According to rev-vdW-DF2, the dissociative step H₂* → 2 H* on the Ru(10-15) slab precovered to 1.8 dmpd nm⁻² (1.69 nm² cell, dmpd: 2,4-dimethylpentadienyl) (remark: this method missed its lab check on clean surfaces' barriers; the clean surface's cell may differ in width) has an energy of the transition state less that on the clean surface, both relative to the gas of -0.04 eV.